Formula  Symmetry  Case  Functional  Remark  Result
NiSi2  Fm-3m  randomly placed B atoms on Si sites, 2.9 per 100 lattice sites, or 4% of the Si sites  DFT (PBEsol)  -  root-mean-square displacement of the atoms from their lattice sites 0.05 Å; largest principal strain against the perfect crystal at equal volume (in any cell, uncertain by up to 2 points) 0.5 %
O2/TiN(100) adsorption system with a bare substrate  -  non-dissociative adsorption, θ = 0.86 nm⁻²  RPBE  -  shortest bond from adsorbate O to surface Ti 1.95 Å
hexagonal aluminium nitride (AlN)  P63mc, No. 186  IDB* configuration of the (10-10) inversion domain boundary, n-type, carrier concentration 10×10²⁰ cm⁻³  PBEsol on r²SCAN geometries  not checked against measurements  fault energy 246 mJ/m²
clean Mo(110)  -  reaction MoOCl4 → MoOCl3* + Cl* at a full inhibitor layer of pyridine (bound by pyridine → C5H4N* + ½ H2; 4.6 per nm²), less one molecule per cell,, A = 1.54 nm² per cell  optB88-vdW//r²SCAN+rVV10  not checked against measurements; from a constrained structure, not a true saddle; the inhibitors move aside, over an unknown barrier  transition-state energy (relative to the separated reactants) -3.16 eV
amorphous oxide of In and Ga in the atomic ratio 1:1  -  O atom (bonded to 2 In and 1 Ga; 3.46 Å from the defect) at interstitial H (charge -1; as H on metal; nearest metals In at 1.7 Å, In at 2.0 Å, Ga at 3.2 Å, Ga at 3.5 Å and In at 3.5 Å)  DFT (r2SCAN)  not checked against measurements; a learned potential made the glass; usually not the lowest form at this charge; includes a lasting rearrangement of the glass; without the cell's charged background, about 0.2 eV higher per unit of positive charge; with the core hole its sign may differ  initial-state O 1s binding-energy shift (relative to its element's mean in the defect-free film) -0.18 eV; initial-state O 1s binding-energy shift (relative to the same atom without the defect) 0.20 eV
beta-trisilicon tetranitride  -  Ti_{Si} center, lowest-energy configuration for each charge state  DD-r²SCAN  the supercell may bias an open shell's anisotropy; not checked against measurements  lowest principal value of the elastic dipole (positive if it expands the crystal) (charge -1, Fermi level at the valence band top) 10.5 eV; middle principal value of the elastic dipole (positive if it expands the crystal) (charge -1, Fermi level at the valence band top) 17.0 eV; highest principal value of the elastic dipole (positive if it expands the crystal) (charge -1, Fermi level at the valence band top) 22.7 eV
Rh(CH2CHCH2)3(a) → Rh(CH2CHCH2)2(a) + CH2CHCH2(a) on hydrogen-precovered rhodium (111) at 12.7 H nm⁻²  -  in-plane cell area 1.57 nm²  harmonic transition-state theory on optB88-vdW//rev-vdW-DF2  the same calculation in rev-vdW-DF2 missed its lab check on clean surfaces' barriers; DFT didn't follow the whole path; may be too fast, as any rise to the separated fragments isn't counted  log10 of the forward rate constant in s⁻¹ (200 °C) 10.8; log10 of the forward rate constant in s⁻¹ (300 °C) 11.0; log10 of the forward rate constant in s⁻¹ (400 °C) 11.2
bare rutile TiO2(110)  -  etch step HCl(g) → Cl (on 1 Ti) + H (on 1 O) (HCl splitting its H-Cl bond, starting over Ti and O), 1.15 nm² cell  r²SCAN+rVV10  not checked against measurements; no saddle was found; sensitive to the slab's thickness  activation barrier (from the start of the path) 0.00 eV